4H-silicon carbide, Mg dopant on a Si site adjacent to a Si-on-C antisite, 4H polytype, charge +3, spin 1/2, on the quasi-cubic site of C and the quasi-cubic site of Si, about Cs symmetry, nucleus: Si with 3 C at 1.83 to 1.91 Å and 1 Mg at 2.37 Å, with the most spin, mean of 2 alike; DD-PBE0 on HSE06 geometries; net spin on the atom (in its Voronoi cell) 0.246 electrons
HZO [Pc], Al dopant on a Zr site adjacent to a W dopant on a Hf site, polar orthorhombic phase, Hf and Zr in alternate (001) planes, charge -1, spin 1, about C1 symmetry, nucleus: W with 7 O at 2.02 to 2.27 Å, part of the defect and with the most spin; DD-PBE0 on HSE06 geometries; net spin on the atom (in its Voronoi cell) 1.506 electrons
cubic yttrium oxide, F dopant on an O site adjacent to a N dopant on an O site, charge +1, spin 1/2, about C1 symmetry, nucleus: Y with 4 O at 2.16 to 2.30 Å, 1 N at 2.31 Å and 1 F at 2.53 Å, 2.31 Å from the atom with the most spin; PBEsol on HSE06 geometries; net spin on the atom (in its Voronoi cell) -0.004 electrons
hafnium oxide [Pca21], Sr dopant on a Hf site adjacent to the O vacancy, charge +1, spin 1/2, on the O site with 3 Hf at a mean 2.10 Å, about C1 symmetry, nucleus: Hf with 8 O at 2.05 to 2.81 Å, 2.81 Å from the atom with the most spin; DFT-HSE06 (remark: this charge is never the stable one; the electron may be partly the host's own); net spin on the atom (in its Voronoi cell) -0.008 electrons; net p spin on the atom (in its PAW sphere) -0.001 electrons; net d spin on the atom (in its PAW sphere) -0.007 electrons
diamond cubic silicon [Fd-3m], substitutional S dopant adjacent to a substitutional S dopant, charge +1, spin 1/2, about D3d symmetry, nucleus: Si with 4 Si at 2.35 to 2.36 Å, 4.51 Å from the atom with the most spin, mean of 6 alike; DFT-HSE06 (remark: probably depends on the cell's size; sensitive to the k-mesh); net spin on the atom (in its Voronoi cell) 0.002 electrons; net s spin on the atom (in its PAW sphere) 0.001 electrons
diamond-cubic germanium, substitutional Co dopant, at the measured lattice, charge -1, spin 1, about C3v symmetry, nucleus: Ge with 4 Ge at 2.44 to 2.45 Å, 6.18 Å from the atom with the most spin, mean of 6 alike; PBEsol on HSE06 geometries (remark: a mean over unlike nuclei or directions; sensitive to the k-mesh); net spin on the atom (in its Voronoi cell) 0.018 electrons
monoclinic zirconia [P21/c], Mn dopant on a Zr site, charge +2, spin 1/2, about C1 symmetry, nucleus: Zr with 7 O at 2.03 to 2.33 Å, 3.94 Å from the atom with the most spin; DD-PBE0 on HSE06 geometries (remark: the ground state is unsure; may be spin-contaminated); net spin on the atom (in its Voronoi cell) 0.021 electrons
wurtzite aluminum nitride, S dopant on a N site adjacent to a Sc dopant on an Al site, charge 0, spin 1/2, about Cs symmetry, nucleus: Al with 4 N at 1.84 to 1.91 Å, 3.1 Å from the atom with the most spin, mean of 2 alike; DD-PBE0 on HSE06 geometries; net spin on the atom (in its Voronoi cell) 0.035 electrons
hafnium silicate [I41/amd], Mn dopant on a Hf site, charge -2, spin 5/2, about D2d symmetry, nucleus: Mn with 8 O at 2.17 to 2.42 Å, part of the defect and with the most spin; DD-PBE0 on HSE06 geometries; net spin on the atom (in its Voronoi cell) 4.697 electrons
hexagonal La2O3 [P-3m1], Y on La's site next to Y on La's site, charge +1, spin 1/2, about Cs symmetry, nucleus: La with 7 O at 2.33 to 2.93 Å, 2.93 Å from the atom with the most spin; r²SCAN on HSE06 geometries; net spin on the atom (in its Voronoi cell) -0.001 electrons
carbon [Fd-3m], substitutional B dopant adjacent to a substitutional Si dopant, charge 0, spin 1/2, about C3v symmetry, nucleus: C with 4 C at 1.53 to 1.54 Å, 3.71 Å from the atom with the most spin, mean of 3 alike; r²SCAN on HSE06 geometries; net spin on the atom (in its Voronoi cell) 0.013 electrons
β-gallium oxide [C2/m], C dopant on an O site adjacent to a Sn dopant on a Ga site, charge 0, spin 1/2, on the Ga site with 6 O at a mean 2.00 Å and the O site with 3 Ga at a mean 1.87 Å, about Cs symmetry, nucleus: Sn with 1 C at 2.01 Å and 5 O at 2.05 to 2.18 Å, part of the defect, 2.01 Å from the atom with the most spin; PBEsol on HSE06 geometries (remark: this charge is never the stable one); net spin on the atom (in its Voronoi cell) 0.010 electrons